Calculations on V_Ga near the interface of SiO2 on polar GaN surfaces (1.2 Å into the GaN from interface 2, the N face, (000-1), of GaN against SiO2, at a site bonded to 4 N, Fermi level at the VBM of GaN, against α-Ga) with r2SCAN meta-GGA (remark: one site in one model; the defect moves or rebonds away from this site; not converged with the cell's size; an unsure charge correction; not checked against measurements) yield a ΔHf (q = -3) of 10.16 eV.
With r2SCAN meta-GGA, we obtain for TaAl3 (tantalum trialuminide) (space group I4/mmm, #139) (D0_22, constant P = −2 GPa, tension ∥ [100], other stress components relaxed, stress and strain relative to the hydrostatic reference) (remark: past the first instability in r2SCAN) a ρv² of the slowest elastic wave at 13.8% elongation of 16.4 GPa.
With RPBE+D4, we obtain for Sn on the Cu sublattice at the coincidence-matched interface of Al-terminated θ-CuAl2(001) and bilayer graphene (one solute atom per 1.08 nm², matched at 3:20 surface cells, rotated by 15°, graphene strained by 3.5% and -0.4%) (remark: the same calculation in r2SCAN missed its lab check; an idealized interface, with no sites tried inside the graphene; its dispersion energy is unsure; its electronic state is unsure) a Rice-Wang change in work of separation per solute atom, solute on the CuAl2 fracture surface (negative if embrittling) of -0.27 eV.
With r²SCAN+rVV10 + harmonic transition-state theory on rescaled rev-vdW-DF2 geometries and vibrations, we obtain for C diffusion into the Si-terminated C49-TiSi2(021) surface (axes a < c < b, 1.2 C atoms/nm², from its most stable site on the surface to that up to 2.37 Å deep) (remark: not checked against measurements; the real surface would probably be partly covered by its own adatoms) a decadic logarithm of the 200 °C rate coefficient in s⁻¹ of -5.9, a decadic logarithm of the 300 °C rate coefficient in s⁻¹ of -2.6 and a decadic logarithm of the 400 °C rate coefficient in s⁻¹ of -0.3.